Simulation summary

formula  space group  system  method  remark  result
inward O transport at the spin-polarized, ferromagnetic Co(0001) surface  -  4.2 oxygen adatoms per square nanometer (2 per cell), all left on the surface but the most weakly bound, which moves from its best buried site no deeper than 2.15 Å to its best site 2.15 to 4.3 Å deep  r²SCAN+rVV10 + harmonic transition-state theory on rescaled rev-vdW-DF2 geometries and vibrations  not checked against measurements; a lower route may have been missed  decimal logarithm of the rate constant k in reciprocal seconds at 200 °C -1.3; decimal logarithm of the rate constant k in reciprocal seconds at 300 °C 1.1; decimal logarithm of the rate constant k in reciprocal seconds at 400 °C 2.9
cubic diamond (C)  -  chromium on a lattice site (Cr_C), minimum-energy configuration at every charge state  hybrid DFT (HSE06)  -  defect relaxation volume for q = 0 9.8 Å³; dE_f/dε for biaxial strain in the (001) plane, tension positive, q = 0 -507 meV/%; formation energy change per unit tensile strain under [110] uniaxial stress, defect charge 0 -251 meV/%
perovskite-phase RbNbO3  -  stress-free, space group Amm2, pseudocubic axes a ≤ b ≤ c  DFT (LDA)  this method missed its lab check; the perovskite cell is probably only metastable; the structure is a saddle, not a minimum  a-axis length 3.973 Å; b 4.039 Å; length of lattice vector c 4.039 Å; volume per f.u. 64.82 Å³
ordered In0.25Al0.75P  P-43m, no. 215  germanium atom occupying a phosphorus lattice site (Ge_P), ordered alloy, under the most favorable growth conditions for the defect, Δμ_Ge = 0 eV and Δμ_P = -0.76 eV relative to the elemental phases  r²SCAN with HSE06 band edges  not checked against measurements  charge-state +3 formation energy (E_F at the VB maximum) 1.78 eV; charge-state +2 formation energy (E_F at the VB maximum) 1.50 eV; charge-state +1 formation energy (E_F at the VB maximum) 1.41 eV; charge-state 0 formation energy (E_F at the VB maximum) 1.69 eV; charge-state -1 formation energy (E_F at the VB maximum) 2.54 eV; formation energy (E_F = E_g/2) 1.34 eV
one HF molecule on free-standing monolayer 1H-MoS2 with a hole of one ring (three Mo and three S columns)  -  -  HSE06-D3(BJ) on r²SCAN+rVV10 geometries  r2SCAN+rVV10 missed its lab check on the few such cases measured; the empty sheet may be in a higher spin state; one such state, which may not be the lowest  energy of the dissociatively chemisorbed state relative to the isolated molecule and sheet -2.24 eV
Ti(OiPr)4 adsorbed on bare rutile TiO2(110)  -  coverage 0.65 per nm², reacted: split into TiC9H21O3 (on O and Ti) and C3H7O (on Ti), 1 Ti-O bond opened  ωB97M-V//r²SCAN+rVV10  not checked against measurements; depends on the slab's thickness; other products may be lower  reactive adsorption energy relative to the gas-phase molecule (negative = exothermic) -3.50 eV
unmodified TiN (100) surface  -  ordered monolayer of the carboxylic acid C8H8O2 (R-COOH → RCOO* + ½ H2, R = benzyl), grafting density 3.2 molecules/nm², 2 per simulation cell  BEEF-vdW on rev-vdW-DF2 geometries  not checked against measurements  reaction energy per molecule relative to the uncoated surface and gas-phase molecules (negative = favorable) -2.37 eV; surface work function prior to functionalisation 3.15 eV
corundum (Al2O3)  -  chlorine–carbon defect pair (Cl_O–C_O), charge 0, spin 1/2, about C1 symmetry, nucleus: Al with 5 O at 1.86 to 2.08 Å and 1 C at 1.90 Å, 1.9 Å from the atom with the most spin  DD-PBE0 on HSE06 geometries  the isotropic part lacks core polarization  isotropic hyperfine parameter a for ²⁷Al -16.7 MHz; axial part b of the aluminum-27 hyperfine interaction (A∥ = A_iso + 2b) 3.81 MHz
layered hexagonal (held flat) AlN with Y on 8.33% of the cation sites  -  clamped to the wurtzite phase's (0001) plane at +2% biaxial strain, one quasi-random Al44Y4N48 cell  DFT (r2SCAN)  not checked against measurements  cell length a 3.234 Å; unit-cell dimension along the c axis 4.420 Å
wurtzite GaN  P63mc  Cd on Ga's site next to Cd on Ga's site, charge -1, spin 1/2, about Cs symmetry  PBEsol on HSE06 geometries  -  net spin magnetization summed over all Cd sites 0.07 electrons; net spin magnetization summed over all Ga sites 0.01 electrons; net spin magnetization summed over all N sites 0.92 electrons
bare (111)-oriented Al  -  band of the torsion of CH3 bonded to N (one mode per cell) at the reacting site after the step SiMe3* → SiMe2* + Me* (earlier: SiMe3(NMe2) dissociates at its bond to NMe2), in-plane cell area of 1.1 nm²  rev-vdW-DF2  not checked against measurements; the product may have lower forms  surface-normal component of the infrared intensity per cell 0.2 km/mol
saddle point for cleavage of the Al-N bond of the Al(OH)2(H2O)-NHAl(OH)2(H2O) model cluster of AlN by H2O, in aqueous solution  -  3 further explicit waters, in pure water, hydrolysis; at this point: Al-N breaks  ωB97M-V/SMD//B3LYP-D4  -  WBI of the Al–N bond to the leaving group 0.13
orthorhombic antipolar ZrO2 (space group No. 61, Pbca) containing gadolinium on 12.5% of its cation sites and charge-balancing oxygen vacancies on 3.12% of its O sites  -  0% biaxial strain relative to the polar phase's (001) plane, lowest-energy orientation for this phase, one Zr28Gd4O62 SQS cell  r²SCAN+rVV10  -  mean q_B(Gd) 2.21 e; mean q_B(Zr) 2.68 e; mean q_B(O) -1.35 e
single H-for-Ru substitution in the uppermost atomic plane of Ru(10-10)  -  H against the vacancy wall, formation of the vacancy counted  r²SCAN+rVV10 on rescaled rev-vdW-DF2 geometries  the same calculation in rev-vdW-DF2 missed its lab check on pure metals; metastable, as the impurity lies lower away from the site  substitutional energy of H in place of Ru (H from ½ H2 gas, Ru to bulk Ru) 0.55 eV; ΔE_seg (this site minus the equivalent site at 4.6 Å depth) -2.00 eV
atomic O adsorbed on Si-terminated Mo3Si(110) precovered with 17.7 O per nm²  -  1.35 nm² cell  optB88-vdW//rev-vdW-DF2  the same calculation in rev-vdW-DF2 missed its lab check on clean surfaces; the surface itself rearranges; the layer rearranges into a lower form than its reference; the layer has a lower arrangement that the search missed; may include a further rebuilding of the surface  formation energy w.r.t. H2O(g) + H2(g) -1.02 eV; change in adsorption energy relative to the clean surface (positive = weaker binding) -0.25 eV
monoclinic ZrO2  P2_1/c, no. 14  tantalum–gallium defect pair (Ta_Zr–Ga_Zr), charge +1, spin 1/2, about C1 symmetry, nucleus: Zr with 7 O at 2.04 to 2.27 Å, 2.27 Å from the atom with the most spin  PBEsol on HSE06 geometries  a lower, rearranged state exists; the isotropic part lacks core polarization  ⁹¹Zr dipolar hyperfine term T (A∥ = a_iso + 2T) 0.44 MHz
bare Ge(100), with buckled dimers (p(2×2))  -  O atom (bonded to O, and to Ge of the surface; one of 2 alike) of intact adsorbed O2, coverage 0.78 per nm²  r²SCAN ΔSCF on r²SCAN+rVV10 geometries  not checked against measurements; at best metastable, as a reacted form is lower; less sure, as electrons probably drifted into a level that the hole pulls down  O 1s CLS relative to O coordinated to 2 H in an isolated H2O molecule -4.19 eV; final-state relaxation contribution to the O 1s chemical shift from oxygen bonded to 2 hydrogen atoms in the free H2O molecule -5.05 eV
gaseous ZrCl3(NMe2)  -  name: trichloro(dimethylamido)zirconium  G0W0@ωB97X-D3(BJ)//ωB97X-D3(BJ)  not checked against measurements  ionisation energy of occupied level 19, counted from the highest, degenerate levels grouped 38.1 eV
HfO2:(Ca,Nb) in the polar Pca2₁ phase, on 3.12% and 6.25% of cation sites respectively  -  unstressed, a single quasi-random Hf29Nb2CaO64 supercell, uniform P reversal in which polar and spacer layers trade places  DFT (LDA)  not checked against measurements; another path to the same state is lower  switching barrier E_b 126.8 meV per formula unit
non-crystalline LaAlO3  -  reaction Al-O + H2O → Al-OH + H-O of one molecule with one Al-O bond, for one 1.71 Å Al–O bond chosen for a low-energy transition state, attacked Al bonded to 4 O, leaving O bonded to 1 Al and 2 La at 128° and 130° to that bond  PBE0-D3(BJ) on r²SCAN+rVV10 geometries  a learned potential made the glass; the attacked bond doesn't fully break  calculated supercell bandgap at the Γ point in the transition state 5.77 eV; calculated cell bandgap at the Γ point after the reaction 5.89 eV
θ-TaN  P-6m2  Au migration by the vacancy mechanism, path: the lowest for long-range travel within one plane, on Ta's site, paired with a vacancy of Ta  DFT (PBEsol)  a rival form or path lies close; not checked against measurements  activation volume for migration (positive when the barrier increases with pressure) 1.0 Å³; dE_m/dε for in-plane biaxial strain, (001) plane (ε > 0 in tension) -103 meV/%; minimum strain derivative of the migration barrier over orientations, uniaxial stress along [100] (tensile strain positive) -101 meV/%; max. dE_m/dε over orientations (uniaxial stress ∥ [100], tensile ε > 0) 87 meV/%
amorphous indium gallium zinc oxide with an atomic ratio of In:Ga:Zn = 4:1:1  -  In atom (bonded to 5 O; to 6 O without the defect; 2.80 Å from the defect) at an O vacancy holding two H (charge 0; as two H on metals; the missing O was bonded to 3 In and 1 Zn; nearest metals In at 2.2 Å, Zn at 2.2 Å, In at 2.3 Å, In at 2.5 Å and Ga at 3.2 Å)  LAK on r²SCAN geometries  such values missed their lab check, which had only other elements; a learned potential made the glass  C_Q(¹¹⁵In) 294 MHz
PtAl2  Fm-3m  B trapped at a vacancy of Al  r²SCAN+rVV10 on rescaled r²SCAN geometries  not checked against measurements; the lowest interstitial has a host atom off its site, which may take a high barrier to reach; in the undisturbed crystal it would dissolve less, bind to vacancies much more strongly and perhaps move faster  log10 of the vacancy-to-host-atom ratio at which half of the boron is trapped at 100 °C -14.5; log10 of the vacancy-to-host-atom ratio at which half of the boron is trapped at 400 °C -8.2; log10 of the vacancy-to-host-atom ratio at which half of the boron is trapped at 800 °C -5.3
rutile SnO2  -  zinc–antimony defect pair (Zn_Sn–Sb_Sn), charge 0, spin 1/2, about Cs symmetry, nucleus: Sb with 6 O at 1.94 to 2.03 Å, part of the defect, 4.99 Å from the atom with the most spin  hybrid DFT (HSE06)  -  ¹²¹Sb nuclear quadrupole coupling constant -70.9 MHz; nuclear quadrupole coupling asymmetry η 0.80; site spin magnetisation (Voronoi-cell integration) 0.000 electrons